When an In atom (with a share of the trapped electrons; neighbours O at 2.12, 2.12, 2.22 and 2.51 Å; nearest metal In at 2.89 Å; 4.39 Å from the defect) at interstitial H (charge -1; as a hydroxyl; nearest metals Zn at 2.6 Å, In at 2.7 Å, In at 3.0 Å, In at 3.1 Å and In at 3.1 Å) in amorphous multicomponent oxide with In, Ga and Zn cations in a mole ratio of 2:1:1 is calculated with LAK ΔSCF on r2SCAN geometries (remark: not checked against measurements; a learned potential made the glass; metals trap two of the electrons, and in HSE06 such forms are almost never as stable as charge +1; includes a lasting rearrangement of the glass; without the cell's charged background, about 0.2 eV higher per unit of positive charge), the In 3d binding energy relative to the average for indium in the defect-free film is -0.49 eV.
When Ga-site Mg paired with N-site F in wurtzite GaN (charge 0, spin 1/2, about C1 symmetry, nucleus: N with 4 Ga at 1.94 to 1.95 Å, 1.95 Å from the atom with the most spin) is calculated with r2SCAN on HSE06 geometries (remark: this charge is never the stable one), the ¹⁴N quadrupole coupling constant e²qQ/h is -0.21 MHz and the Voronoi spin population of the atom is 0.066 electrons.
We ran r2SCAN+rVV10 on rescaled r2SCAN geometries on S trapped at a vacancy of Ta in TaN in P-62m (the lowest of the inequivalent Ta sites, S next to 1 Ta and 3 N, including the vacancy's formation, S taken from H2S with release of H2, removed Ta referred to the pure element) (remark: not checked against measurements) and found that its solution energy without ZPE correction is 5.58 eV and its energy of dissolution (r2SCAN ZPVE included) is 5.49 eV.
When (Mg, Hf)-codoped w-AlN with Mg on 16.7% and Hf on 16.7% of cation sites ((0001) film, +1% biaxial strain, one Al32Mg8Hf8N48 SQS, lowest-barrier unconstrained switching path found, 48 f.u.) is calculated with GGA-PBEsol (remark: not checked against measurements), the energy barrier to polarisation reversal, ΔEb is 56.8 meV per formula unit.
We ran rev-vdW-DF2 on an ordered monolayer of the thiol C7H8S (R-SH → RS* + H*, R = benzyl, H* on a surface anion) on unmodified AlN (10-10) surface (3.24 molecules/nm², 1 per cell) (remark: this kind of calculation missed its lab check; such tilts were far too large) and found that its chain tilt with respect to the substrate normal is 41 degrees.
When the band of the antisymmetric C-H stretch of CH3 bonded to C (12 modes per cell) at the reacting site after the step Si-H* + Mo(NtBu)2(NMe2)2 → Si-Mo(NtBu)2(NMe2)* + HNMe2 on H-saturated Si(100)-2×1 (two H per dimer, one on each Si) (A_cell = 1.2 nm²) is calculated with r2SCAN+rVV10 (remark: the product may have lower forms), the mean bond length ⟨r⟩ of the stretching bonds is 1.093 Å and the Cartesian force constant of the bonded pair projected onto the bond axis is 29.9 eV/Å².
When an O atom (neighbours In at 2.04 Å (which has 5 O), In at 2.07 Å (4 O), In at 2.25 Å (4 O); 3.54 Å from the defect) at an O vacancy (charge 0; the missing O was bonded to 2 In and 1 Ga; nearest metals In at 1.8 Å, In at 2.3 Å, Ga at 2.6 Å, Ga at 3.0 Å and Ga at 3.3 Å) in amorphous multicomponent oxide with In, Ga and Zn cations in a mole ratio of 3:2:1 (spectral broadening 1 eV, measured ZnO peak used as the energy calibration standard) is calculated with LAK with a full core hole on r2SCAN geometries (remark: not checked against measurements; a learned potential made the glass; it may ionize in a larger cell), the cross section at the 1st of 4 maxima in the O K-edge NEXAFS spectrum is 0.72 Mb, the σ_abs at O K-edge peak 2 of 4 is 0.78 Mb, the σ_peak (O K-edge XAS, peak 3 of 4) is 0.39 Mb and the O K-edge NEXAFS peak height (absolute cross section, 4th of 4 peaks) is 0.42 Mb.
We ran TASK on r2SCAN geometries on ZnSe (F-43m) with I on 1.56% of the Se sites (3.4×10²⁰ cm⁻³) (periodic array of neutral dopants, at the undoped r2SCAN lattice, no spin-orbit coupling) (remark: not checked against measurements) and found that its Fermi energy EF above the conduction-band minimum (CBM) is 0.763 eV.
We ran rev-vdW-DF2 on Cu(dmap) adsorbed on Al/Cu-terminated η2-CuAl(001) (axes b < c < a) (dmap: 1-dimethylamino-2-propoxide) and found that its shortest Cu_ads–Cu_surf distance is 2.42 Å, its shortest adsorbate-to-substrate Cu–Al bond distance is 2.51 Å, its shortest adsorbate-to-substrate O–Al bond distance is 1.81 Å, its max. C-C bond length (adsorbate) is 1.53 Å, its d_Cu–O of the adsorbed species is 2.07 Å and its d_C–O of the adsorbed species is 1.42 Å.
We ran PBE0-D3(BJ) on r2SCAN+rVV10 geometries on the reaction Si-H + H2 → Si-H + H2 of one molecule with one Si-H bond in hydrogenated amorphous silicon carbonitride (SiCN:H) with 21% H (modelled as Si46N32C26H28) (at one 1.49 Å bond picked as typical, with the attacked Si bonded to 1 H, 1 N and 2 C, and the leaving H to 1 Si) (remark: the same calculation in r2SCAN+rVV10 missed its lab check on reaction energies; the glass is a bond-switching model; this glass's gap and easiest reactions may be those of defects; an exchange, so it measures only a rearrangement of the glass) and found that its reaction energy (relative to the gas-phase molecule and pristine glass, by-product in the gas phase, negative if exothermic) is 0.00 eV.
When an additional molybdenum atom in the amorphous Ge2As3Se5 matrix (q = +1, cell-to-cell mean) is calculated with PBEsol on r2SCAN geometries (remark: not checked against measurements; a learned potential made the glass; an electronic state is unsure; the guest binds to a flaw of the glass in some cells), the barrier for 10 Å migration out of its deepest site is 1.67 eV.
When a top Pb atom (originally bonded to 7 F) carrying 1 H (the surface has 1 F fewer) on β-PbF2 (111) surface (A = 1.35 nm² per surface cell) is calculated with r2SCAN+rVV10, the atoms-in-molecules (AIM) Bader charge of Pb is 1.31 e, the Δz(Pb), outward positive is 0.22 Å, the shortest Pb–surface bond length is 2.26 Å and the number of bonds anchoring the lead atom to the surface that remain is 3.
We ran RPBE-D3//r2SCAN+rVV10 on Ta(NMe2)5 adsorbed on fluorinated wurtzite ZnO(10-10), with 11.9 F per nm² (coverage 0.50 per nm², intact) (remark: not checked against measurements; the gap nearly closes, so it's sensitive to the cell and method; the surface is metastable, as it has a lower form; a bond of the surface opens) and found that its adsorption energy (negative if bound) is -1.95 eV.
We ran r2SCAN+rVV10 on a single Cu adatom on Mo(211) (remark: the slab's magnetism may be an artefact) and found that its adatom–Mo bond length (shortest) at the most stable site is 2.47 Å, its had at the global-minimum site (zero at the clean surface's outermost atom) is 1.13 Å, its Bader charge at the most stable site is -0.36 e and its adatom spin moment magnitude (Hirshfeld) at the preferred adsorption site is 0.01 μB.
When an O vacancy with added H and F near the interface of orthorhombic Hf0.5Zr0.5O2(100) on amorphous SiO2 (in o-Hf0.5Zr0.5O2, 0.3 Å away from interface 1) is calculated with HSE (remark: one site in one model), the total spin moment in charge state -2 is 0.00 μB.
When the reaction Ir(MeCp)(cod)* → Ir(cod)* + (MeCp)* on Ir(111) precovered with 5.0 O per nm² (1.61 nm² cell, cod: 1,5-cyclooctadiene) is calculated with harmonic transition-state theory on r2SCAN+rVV10//rev-vdW-DF2 (remark: the same calculation in rev-vdW-DF2 missed its lab check on clean surfaces' barriers; the barrier may be too high, as the path starts above the reactants' lowest state; any barrier to entering the layer is left out; the saddle is mainly another motion than the bond's breaking; may be too fast, as any rise to the separated fragments isn't counted), the log10 of the reactive sticking coefficient at 300 °C, neglecting site blocking by the layer is 0.0.
We ran HSE on interstitial H in amorphous In-Ga-Sn-Zn oxide (In:Ga:Sn:Zn = 2:1:1:2) (remark: a learned potential made the glass; not checked against measurements; the RPA puts such levels lower in energy) and found that its standard deviation across samples of the (+1/-1) charge transition level, using the most stable site for each charge state (hydride only for charge -1) is 0.18 eV.
When one adsorbed Ag atom on a (111)-oriented Au substrate compressed by 3% along both in-plane directions is calculated with transition-state theory on PBEsol with r2SCAN+rVV10's prefactor (remark: not checked against measurements; only a scale, as the barrier is under 3 kT), the single-path hopping rate in the most favorable direction at 25 °C is 1.3e+11 s⁻¹, the single-path hopping rate in the most favorable direction at 100 °C is 2.1e+11 s⁻¹, the single-path hopping rate in the most favorable direction at 250 °C is 3.6e+11 s⁻¹ and the single-path hopping rate in the most favorable direction at 400 °C is 4.9e+11 s⁻¹.
We ran LAK on r2SCAN geometries on a Ga atom (bonded to 4 O at 1.84 to 1.87 Å) (the higher in coupling of 2 such) in amorphous multicomponent oxide with In, Ga and Zn cations in a mole ratio of 2:3:1 (pristine, quenched model 5) (remark: such values missed their lab check; a learned potential made the glass) and found that its nuclear quadrupole coupling constant C_Q of ⁷¹Ga is -4.6 MHz.
We ran DD-PBE0 on HSE06 geometries on F on O's site next to Sc on Zr's site in monoclinic ZrO2 in P21/c (charge +1, spin 1/2, on the O site with 3 Zr at a mean 2.09 Å, about C1 symmetry, nucleus: O with 3 Zr at 2.04 to 2.22 Å, 2.69 Å from the atom with the most spin) and found that its a_iso(¹⁷O) is -11.2 MHz, its axial component of the ¹⁷O hyperfine tensor, (A∥ − A_iso)/2 is -12.1 MHz, its ¹⁷O nuclear quadrupole coupling e²Qq/h is -1.69 MHz and its Voronoi spin population of the atom is 0.070 electrons.
We ran ωB97M-V//ωB97X-D3(BJ) on gaseous Ru(OH)F4 and found that its 2S + 1 of the lowest-energy spin state is 4.
We ran DD-PBE0 on r2SCAN geometries on an additional gallium atom in the amorphous Ga2O3 matrix (+3 charge state, Fermi level at the middle of the gap, averaged over supercells using the most stable site in each) (remark: not checked against measurements; a learned potential made the glass) and found that its solution energy relative to an isolated Ga atom is -6.49 eV.
We ran LAK with a full core hole on r2SCAN geometries on an O atom (neighbours Ga at 1.77 Å (which has 4 O), Ga at 1.78 Å (4 O); 1.89 Å from the defect) at an O vacancy (charge +2; the missing O was bonded to 3 Ga; nearest metals Ga at 2.4 Å, Ga at 2.7 Å, Ga at 2.8 Å, Ga at 3.0 Å and Ga at 3.0 Å) in Ga2O3 in the amorphous phase (spectral broadening 1 eV, measured ZnO peak used as the energy calibration standard) (remark: not checked against measurements; a learned potential made the glass) and found that its cross section at the 1st of 4 maxima in the O K-edge NEXAFS spectrum is 1.01 Mb, its σ_abs at O K-edge peak 2 of 4 is 0.70 Mb, its σ_peak (O K-edge XAS, peak 3 of 4) is 0.57 Mb and its O K-edge NEXAFS peak height (absolute cross section, 4th of 4 peaks) is 0.42 Mb.
When oxygen vacancy (V_O) close to the interface between amorphous HfO2 and amorphous Al2O3 (in the amorphous Al2O3, 1.9 Å away from interface 1) is calculated with HISS (remark: one site in one model; a metastable level in HSE06; the same calculation in HSE06 missed its lab check), the E(+1/0) − EV, with EV of amorphous HfO2 is 4.14 eV.
We ran LAK on r2SCAN geometries on an O atom (neighbours Zn at 1.91 Å (which has 4 O), In at 2.08 Å (5 O), In at 2.15 Å (5 O); 2.53 Å from the defect) at interstitial H (charge -1; as H on metal; nearest metals In at 1.9 Å, In at 2.2 Å, Ga at 2.8 Å, Zn at 2.9 Å and In at 2.9 Å) in amorphous In-Ga-Zn oxide (In:Ga:Zn = 3:1:1) (remark: such values missed their lab check; a learned potential made the glass; usually not the lowest form at this charge) and found that its ¹⁷O quadrupolar coupling constant C_Q is 4.08 MHz and its electric field gradient asymmetry parameter is 0.45.
When layered hexagonal (held flat) ZnO with Li on 4.17% of the cation sites and Sc on 4.17% of the cation sites (stress-free, one quasi-random Zn44Li2Sc2O48 cell) is calculated with r²SCAN (remark: not checked against measurements), the ΔE relative to wurtzite is 90.7 meV per formula unit.
We ran ωB97M-V//r2SCAN+rVV10 on the etch step (*F)(*PH)GaF2 → the surface without it + GaF3(g) (GaF3 leaving; once the site has reacted with 3 HF) on bare (110) facet of GaP (A = 1.25 nm² per surface cell) (remark: not checked against measurements; it's only for a move to another site; the saddle may be that of another motion) and found that its activation energy barrier is 0.68 eV, its backward barrier from the adsorbed product state is 0.63 eV and its highest overall barrier between any state and a later state, with the desorption step counted is 2.10 eV.
When C diffusion along the coincidence interface of Ir(111) with TiN(001) (16:11 coincidence cell, rotation angle 4.3°, TiN strained by 3.6% and 0.3%) is calculated with RPBE (remark: the same calculation in r2SCAN missed its lab check; an idealized interface), the excess energy of C on a substitutional site over the most favorable C configuration there is 1.76 eV and the relative energy of interstitial C, referenced to the most stable C state there is 0.00 eV.
We ran r2SCAN+rVV10 on rescaled rev-vdW-DF2 geometries on Ge in place of one Ni atom 0.1 Å below the Ni/Si-terminated NiSi(010) surface (axes b < a < c, Ge relaxes off the site) (remark: the same calculation in rev-vdW-DF2 missed its lab check on pure metals) and found that its substitution energy ΔE_sub (Ge source: solid Ge, Ni sink: bulk ferromagnetic Ni) is 0.58 eV and its E_segr from a like site at 5.0 Å depth to this site (negative if exothermic) is -2.74 eV.
We ran GGA-PBEsol on the band of the Hf-N stretch of N bonded to two C and Hf (mixed with the rock of CH3 bonded to N; the higher in wavenumber of 2 such; one mode per cell) at the reacting site after the step Hf(NMe2)4 → Hf(NMe2)3* + NMe2* on Ru(0001), with a quarter layer of O in hcp hollows (2×2) (1.0 nm² cell) (remark: such values missed their lab check in r2SCAN+rVV10; the product may have lower forms) and found that its band position (harmonic approximation) is 521 cm^-1.
We ran r2SCAN+rVV10 on a C atom (bonded to H and 2 C) of intact adsorbed 2,2,6,6-tetramethyl-3,5-heptanedione (enol) on amorphous Al2O3 with 7.2 OH per nm² (coverage 0.45 per nm²) (remark: one small patch, and a learned potential made the glass; the surface is metastable, as it has a lower form) and found that its d(C–H) is 1.08 Å, its smallest bonded C–C distance is 1.38 Å, its length of the longest carbon–carbon bond is 1.42 Å and its z − z(top heavy atom of the adsorbate-free surface) is 1.6 Å.
When the reaction SiH3N(CH3)2* → N(CH3)2* + SiH3* on Ru/Si-terminated CsCl-type RuSi(110) precovered with 14.4 Si per nm² (0.97 nm² cell) is calculated with r2SCAN+rVV10//rev-vdW-DF2 (remark: not checked against measurements; the surface itself rearranges), the ΔE_rxn (species adsorbed separately) is -0.25 eV.